Relaxed structures from a DFT study of a free-standing 3 nm thick (010) film of NiSi (Pnma); 18 atomic layers, with 3.5 H atoms/nm² adsorbed in an ordered layer on the top face

They can include metastable forms, forms that only their symmetry keeps from distorting, and reference structures, such as a clean host or a free molecule. Many lattices were held, and may come from another functional.

A film (1 H, 36 Ni and 36 Si atoms), relaxed in PBEsol:
73
Lattice="5.1166 0 0 0 5.5713 0 0 0 43.4" pbc="T T F"
Si 4.222 0.4 7.596
Si 1.664 2.401 7.596
Ni 5.049 3.847 7.664
Ni 2.491 4.525 7.665
Ni 2.602 1.065 9.207
Ni 0.044 1.735 9.207
Si 3.495 3.264 9.203
Si 0.936 5.108 9.203
Si 4.198 0.474 10.855
Si 1.64 2.326 10.855
Ni 5.072 3.837 10.889
Ni 2.513 4.534 10.888
Ni 2.61 1.055 12.533
Ni 0.052 1.744 12.533
Si 3.476 3.254 12.53
Si 0.918 5.117 12.53
Si 4.201 0.476 14.194
Si 1.642 2.322 14.195
Ni 5.073 3.838 14.188
Ni 2.515 4.531 14.189
Ni 2.606 1.052 15.86
Ni 0.048 1.744 15.86
Si 3.482 3.263 15.855
Si 0.923 5.105 15.855
Si 4.202 0.476 17.526
Si 1.643 2.318 17.527
Ni 5.076 3.836 17.523
Ni 2.518 4.529 17.524
Ni 2.611 1.05 19.193
Ni 0.053 1.74 19.194
Si 3.487 3.261 19.192
Si 0.928 5.1 19.194
Si 4.208 0.471 20.859
Si 1.65 2.316 20.86
Ni 5.083 3.833 20.863
Ni 2.525 4.524 20.862
Ni 2.619 1.045 22.524
Ni 0.06 1.735 22.527
Si 3.493 3.253 22.526
Si 0.935 5.098 22.529
Si 4.215 0.467 24.194
Si 1.659 2.306 24.196
Ni 5.091 3.827 24.194
Ni 2.533 4.518 24.194
Ni 2.629 1.038 25.865
Ni 0.07 1.73 25.863
Si 3.503 3.249 25.862
Si 0.947 5.09 25.862
Si 4.227 0.459 27.531
Si 1.669 2.3 27.534
Ni 5.103 3.82 27.527
Ni 2.544 4.511 27.535
Ni 2.639 1.031 29.204
Ni 0.082 1.723 29.196
Si 3.514 3.239 29.195
Si 0.952 5.085 29.195
Si 4.246 0.445 30.86
Si 1.677 2.309 30.859
Ni 5.104 3.817 30.861
Ni 2.548 4.504 30.858
Ni 2.646 1.022 32.493
Ni 0.086 1.727 32.515
Si 3.52 3.243 32.546
Si 0.961 5.082 32.54
Si 4.207 0.471 34.19
Si 1.673 2.283 34.164
Ni 5.115 3.853 34.208
Ni 2.556 4.494 34.204
Ni 2.683 1.043 35.748
Ni 0.051 1.811 35.729
Si 0.937 5.29 35.778
Si 3.276 3.177 35.946
H 0.05 3.493 35.968

A film (1 H, 36 Ni and 36 Si atoms), relaxed in PBEsol:
73
Lattice="5.1166 0 0 0 5.5713 0 0 0 43.4" pbc="T T F"
Si 4.227 0.398 7.61
Si 1.667 2.4 7.61
Ni 5.053 3.845 7.679
Ni 2.495 4.523 7.677
Ni 2.606 1.064 9.221
Ni 0.047 1.734 9.221
Si 3.498 3.263 9.218
Si 0.941 5.106 9.217
Si 4.202 0.472 10.869
Si 1.644 2.324 10.87
Ni 5.075 3.835 10.901
Ni 2.517 4.532 10.904
Ni 2.613 1.053 12.549
Ni 0.055 1.742 12.547
Si 3.481 3.252 12.545
Si 0.921 5.114 12.544
Si 4.204 0.474 14.209
Si 1.644 2.32 14.209
Ni 5.076 3.837 14.205
Ni 2.518 4.529 14.203
Ni 2.608 1.05 15.874
Ni 0.05 1.742 15.877
Si 3.484 3.261 15.869
Si 0.925 5.102 15.871
Si 4.202 0.474 17.542
Si 1.645 2.316 17.542
Ni 5.078 3.834 17.54
Ni 2.519 4.527 17.538
Ni 2.612 1.048 19.21
Ni 0.053 1.738 19.209
Si 3.487 3.26 19.208
Si 0.93 5.098 19.209
Si 4.207 0.469 20.874
Si 1.649 2.313 20.877
Ni 5.082 3.831 20.877
Ni 2.524 4.522 20.881
Ni 2.617 1.043 22.544
Ni 0.058 1.733 22.539
Si 3.491 3.251 22.545
Si 0.933 5.096 22.544
Si 4.212 0.465 24.21
Si 1.65 2.304 24.212
Ni 5.086 3.825 24.207
Ni 2.528 4.516 24.213
Ni 2.619 1.035 25.878
Ni 0.062 1.727 25.88
Si 3.498 3.244 25.875
Si 0.932 5.088 25.878
Si 1.65 2.299 27.547
Ni 5.088 3.818 27.549
Ni 2.531 4.509 27.535
Si 4.217 0.46 27.551
Ni 2.619 1.027 29.202
Ni 0.063 1.719 29.233
Si 3.494 3.241 29.208
Si 0.939 5.079 29.212
Si 4.202 0.427 30.865
Si 1.679 2.3 30.878
Ni 5.089 3.812 30.875
Ni 2.521 4.5 30.876
Ni 2.626 1.019 32.546
Ni 0.059 1.718 32.469
Si 3.483 3.229 32.55
Si 0.951 5.081 32.555
Si 4.218 0.472 34.197
Si 1.591 2.27 34.207
Ni 5.083 3.817 34.174
Ni 2.557 4.465 34.256
Ni 2.632 1.003 35.698
Ni 0.089 1.69 35.84
Si 3.495 3.083 35.793
Si 0.903 5.157 35.76
H 4.537 2.744 37.039

A film (1 H, 36 Ni and 36 Si atoms), relaxed in PBEsol:
73
Lattice="5.1166 0 0 0 5.5713 0 0 0 43.4" pbc="T T F"
Si 4.219 0.399 7.592
Si 1.661 2.402 7.59
Ni 5.046 3.848 7.659
Ni 2.488 4.525 7.658
Ni 2.599 1.066 9.201
Ni 0.041 1.736 9.201
Si 3.492 3.266 9.198
Si 0.934 5.108 9.199
Si 4.195 0.475 10.851
Si 1.638 2.326 10.851
Ni 5.069 3.838 10.884
Ni 2.511 4.535 10.885
Ni 2.607 1.056 12.53
Ni 0.049 1.745 12.53
Si 3.474 3.254 12.527
Si 0.915 5.118 12.527
Si 4.198 0.479 14.193
Si 1.639 2.323 14.193
Ni 5.07 3.84 14.188
Ni 2.512 4.532 14.187
Ni 2.603 1.055 15.86
Ni 0.044 1.745 15.862
Si 3.478 3.266 15.856
Si 0.92 5.106 15.856
Si 4.196 0.48 17.53
Si 1.639 2.319 17.531
Ni 5.072 3.84 17.527
Ni 2.514 4.532 17.527
Ni 2.605 1.055 19.202
Ni 0.046 1.745 19.2
Si 3.481 3.268 19.199
Si 0.923 5.104 19.198
Si 4.199 0.477 20.868
Si 1.641 2.321 20.868
Ni 5.074 3.84 20.87
Ni 2.515 4.53 20.873
Ni 2.605 1.053 22.538
Ni 0.048 1.743 22.536
Si 3.483 3.264 22.54
Si 0.922 5.104 22.541
Si 4.2 0.477 24.206
Si 1.64 2.317 24.208
Ni 5.074 3.837 24.21
Ni 2.515 4.527 24.21
Ni 2.605 1.047 25.873
Ni 0.047 1.739 25.879
Si 3.48 3.258 25.877
Si 0.923 5.098 25.883
Si 4.194 0.473 27.545
Ni 2.516 4.52 27.547
Si 1.639 2.306 27.55
Ni 5.073 3.829 27.551
Ni 2.605 1.039 29.219
Ni 0.044 1.731 29.218
Si 3.471 3.239 29.207
Si 0.915 5.099 29.211
Si 4.193 0.455 30.886
Si 1.633 2.303 30.885
Ni 5.061 3.819 30.862
Ni 2.508 4.51 30.859
Ni 2.597 1.027 32.537
Ni 0.037 1.723 32.539
Si 0.919 5.086 32.525
Si 3.467 3.254 32.553
Si 4.202 0.386 34.187
Si 1.619 2.336 34.169
Ni 5.065 3.83 34.173
Ni 2.475 4.502 34.23
Ni 2.628 1.042 35.648
Ni 0.071 1.699 35.634
Si 3.472 3.131 35.737
Si 0.902 5.137 35.881
H 0.692 4.495 37.234

A film (1 H, 36 Ni and 36 Si atoms), relaxed in r2SCAN:
73
Lattice="5.1166 0 0 0 5.5713 0 0 0 43.4" pbc="T T F"
Si 4.222 0.39 7.583
Si 1.664 2.415 7.586
Ni 5.049 3.849 7.662
Ni 2.491 4.527 7.662
Ni 2.595 1.075 9.196
Ni 0.037 1.728 9.196
Si 3.488 3.256 9.191
Si 0.929 5.119 9.191
Si 4.2 0.468 10.852
Si 1.641 2.334 10.852
Ni 5.075 3.846 10.883
Ni 2.517 4.529 10.883
Ni 2.602 1.062 12.529
Ni 0.044 1.741 12.53
Si 3.473 3.25 12.531
Si 0.915 5.124 12.532
Si 4.201 0.471 14.195
Si 1.643 2.331 14.195
Ni 5.076 3.846 14.194
Ni 2.518 4.527 14.192
Ni 2.598 1.06 15.864
Ni 0.039 1.741 15.865
Si 3.474 3.257 15.861
Si 0.917 5.115 15.861
Si 4.2 0.471 17.533
Si 1.643 2.329 17.534
Ni 5.077 3.844 17.53
Ni 2.519 4.528 17.53
Ni 2.599 1.059 19.203
Ni 0.04 1.74 19.202
Si 3.475 3.257 19.201
Si 0.918 5.113 19.2
Si 4.202 0.466 20.869
Si 1.643 2.33 20.869
Ni 5.077 3.843 20.869
Ni 2.519 4.526 20.872
Ni 2.598 1.056 22.536
Ni 0.041 1.737 22.535
Si 3.476 3.252 22.538
Si 0.916 5.112 22.539
Si 4.202 0.464 24.204
Si 1.642 2.324 24.205
Ni 5.077 3.838 24.206
Ni 2.518 4.521 24.206
Ni 2.598 1.048 25.87
Ni 0.04 1.733 25.874
Si 3.475 3.246 25.873
Si 0.917 5.105 25.878
Si 4.196 0.462 27.541
Si 1.642 2.313 27.545
Ni 5.077 3.832 27.546
Ni 2.52 4.513 27.543
Ni 2.599 1.042 29.214
Ni 0.037 1.725 29.213
Si 3.467 3.23 29.206
Si 0.911 5.106 29.209
Si 4.195 0.449 30.884
Si 1.635 2.31 30.881
Ni 5.067 3.824 30.862
Ni 2.513 4.504 30.86
Ni 2.592 1.034 32.535
Ni 0.033 1.715 32.544
Si 0.916 5.093 32.527
Si 3.465 3.247 32.556
Si 4.206 0.375 34.197
Si 1.628 2.344 34.177
Ni 5.071 3.835 34.18
Ni 2.482 4.496 34.238
Ni 0.069 1.701 35.623
Ni 2.632 1.044 35.652
Si 3.472 3.124 35.745
Si 0.904 5.152 35.89
H 0.701 4.516 37.227

A film (1 H, 36 Ni and 36 Si atoms), relaxed in PBEsol:
73
Lattice="5.1166 0 0 0 5.5713 0 0 0 43.4" pbc="T T F"
Si 4.221 0.4 7.595
Si 1.663 2.401 7.593
Ni 5.048 3.848 7.663
Ni 2.49 4.526 7.662
Ni 2.601 1.065 9.205
Ni 0.043 1.736 9.206
Si 3.493 3.265 9.201
Si 0.936 5.108 9.201
Si 4.197 0.474 10.853
Si 1.639 2.327 10.853
Ni 5.07 3.838 10.886
Ni 2.512 4.535 10.887
Ni 2.609 1.056 12.532
Ni 0.051 1.745 12.53
Si 3.475 3.254 12.528
Si 0.917 5.118 12.528
Si 4.199 0.477 14.192
Si 1.64 2.323 14.192
Ni 5.071 3.839 14.186
Ni 2.513 4.532 14.187
Ni 2.603 1.053 15.857
Ni 0.045 1.745 15.858
Si 3.479 3.264 15.852
Si 0.92 5.105 15.853
Si 4.198 0.477 17.523
Si 1.64 2.321 17.523
Ni 5.072 3.838 17.522
Ni 2.514 4.531 17.52
Ni 2.606 1.053 19.189
Ni 0.047 1.744 19.19
Si 3.48 3.264 19.189
Si 0.924 5.104 19.189
Si 4.2 0.475 20.854
Si 1.643 2.321 20.854
Ni 5.075 3.838 20.856
Ni 2.516 4.529 20.859
Ni 2.608 1.052 22.521
Ni 0.05 1.743 22.517
Si 3.483 3.261 22.523
Si 0.924 5.106 22.522
Si 4.202 0.478 24.188
Si 1.642 2.317 24.188
Ni 5.077 3.837 24.187
Ni 2.519 4.529 24.189
Ni 2.61 1.051 25.855
Ni 0.052 1.744 25.858
Si 3.486 3.262 25.854
Si 0.926 5.105 25.854
Si 4.205 0.478 27.525
Si 1.646 2.321 27.521
Ni 5.08 3.84 27.522
Ni 2.521 4.53 27.518
Ni 2.612 1.055 29.185
Ni 0.056 1.747 29.193
Si 3.489 3.264 29.184
Si 0.927 5.107 29.187
Si 4.207 0.473 30.848
Ni 2.52 4.534 30.841
Si 1.654 2.329 30.852
Ni 5.078 3.845 30.859
Ni 2.628 1.059 32.51
Ni 0.048 1.752 32.492
Si 3.475 3.278 32.528
Si 0.946 5.134 32.512
Ni 5.09 3.851 34.111
Si 4.197 0.508 34.227
Si 1.628 2.334 34.151
Ni 2.535 4.532 34.238
Ni 2.567 1.111 35.786
Ni 0.132 1.746 35.81
Si 3.549 3.206 35.796
Si 0.877 5.136 35.773
H 1.534 1.951 36.697

A film (1 H, 36 Ni and 36 Si atoms), relaxed in r2SCAN:
73
Lattice="5.1166 0 0 0 5.5713 0 0 0 43.4" pbc="T T F"
Si 4.225 0.388 7.578
Si 1.668 2.413 7.58
Ni 5.053 3.847 7.657
Ni 2.495 4.525 7.658
Ni 2.599 1.074 9.192
Ni 0.041 1.726 9.19
Si 3.492 3.255 9.186
Si 0.933 5.117 9.185
Si 4.203 0.466 10.846
Si 1.644 2.334 10.846
Ni 5.078 3.845 10.878
Ni 2.52 4.527 10.878
Ni 2.606 1.06 12.523
Ni 0.048 1.739 12.524
Si 3.476 3.247 12.525
Si 0.917 5.124 12.526
Si 4.204 0.468 14.189
Si 1.646 2.33 14.189
Ni 5.079 3.844 14.186
Ni 2.521 4.526 14.185
Ni 2.6 1.058 15.857
Ni 0.042 1.74 15.857
Si 3.477 3.255 15.853
Si 0.919 5.114 15.853
Si 4.203 0.468 17.524
Si 1.646 2.329 17.524
Ni 5.079 3.842 17.522
Ni 2.52 4.527 17.522
Ni 2.602 1.058 19.192
Ni 0.043 1.739 19.19
Si 3.477 3.254 19.189
Si 0.92 5.114 19.189
Si 4.205 0.466 20.855
Si 1.647 2.331 20.855
Ni 5.08 3.843 20.856
Ni 2.522 4.526 20.859
Ni 2.603 1.058 22.522
Ni 0.045 1.741 22.519
Si 3.479 3.253 22.523
Si 0.92 5.117 22.521
Si 4.206 0.471 24.189
Si 1.646 2.329 24.189
Ni 5.082 3.844 24.186
Ni 2.523 4.527 24.187
Ni 2.604 1.059 25.855
Ni 0.046 1.743 25.857
Si 3.481 3.256 25.853
Si 0.921 5.117 25.853
Si 4.208 0.472 27.525
Si 1.648 2.334 27.521
Ni 5.083 3.848 27.522
Ni 2.524 4.529 27.517
Ni 2.605 1.063 29.184
Ni 0.048 1.745 29.193
Si 3.483 3.259 29.186
Si 0.922 5.118 29.19
Ni 2.523 4.531 30.846
Si 4.207 0.468 30.85
Si 1.654 2.339 30.854
Ni 5.08 3.852 30.862
Ni 2.619 1.067 32.513
Ni 0.042 1.747 32.5
Si 3.471 3.268 32.532
Si 0.94 5.143 32.515
Ni 5.095 3.854 34.115
Si 4.193 0.5 34.244
Si 1.632 2.338 34.162
Ni 2.539 4.521 34.251
Ni 2.556 1.119 35.81
Ni 0.132 1.738 35.821
Si 3.56 3.194 35.8
Si 0.872 5.144 35.771
H 1.508 1.907 36.738
